DFT results

[PBEsol] CdMg2Zr (P4/mmm) (remark: without LO-TO splitting): ω_max(Γ) = 275 1/cm
[rev-vdW-DF2] Al4S4SeTe (Cm): hole effective mass mh* harmonically averaged over directions = 0.402 m0
[revM06] CdMg2Se4Zn (I-42m): calculated minimum direct band gap = 4.155 eV
[HSE06] SbSe3Sm4 (I4/mmm), biaxial ε∥ = -2%, (001) plane: calculated VBM–CBM gap = 0.00 eV
[WC] CsNbO3 (P4mm): formation energy from the elements = -2.54 eV per atom
[HISS] C6Al2Cl10N2S4 (P-1), at 1.5 GPa: calculated minimum direct band gap = 1.687 eV
[r2SCAN] Cl6CsIrMg (P312): bulk modulus K = 21 GPa
[r2SCAN] HfO2 (Pbcn): average electron effective mass = 1.00 m0
[PBEsol] CuPt-ordered GaP0.5As0.5: hole effective mass mh* harmonically averaged over directions = 0.140 m0
[MACE-MPA-0 (machine-learned potential)] Au2Ge2Np (I4/mmm) (remark: not the ground state): bulk modulus K = 92 GPa
[PET-OMat-S (machine-learned potential)] Zr4Hg (C2/m): formation energy from the elements = -0.05 eV per atom
[PBEsol+SOC] gamma-MnSe (remark: not the ground state): magnetic moment = 2.50 μB per atom